DFT results

crystal  symmetry  method  formation energy per atom [eV/atom]
pseudobrookite Ga<sub>2</sub>TiO<sub>5</sub>  -  HSEsol  -2.48
Ta<sub>3</sub>SiN<sub>4</sub>  No. 221  DFT-r2SCAN  -0.53